Calculated properties

When the (100) surface plane of BaCo2Ge2 in I4/mmm (film thickness 4.0 Å) is calculated with MS0 (remark: doubtful), the magnetic moment is 0.36 μB/atom.
When an ultrathin sheet of MnCoNiSe3 in P2_1/m (2 monolayers) is calculated with rVV10 (remark: doubtful), the magnetic moment is 0.14 μB/atom.
We ran rMS-RPBEl on PuBr3 in Cmcm and found that its magnetic moment is 1.25 μB/atom.
We ran TM on the (110) surface plane of RhPdNiAl in F-43m (film thickness 4.2 Å) and found that its magnetic moment is 0.25 μB/atom.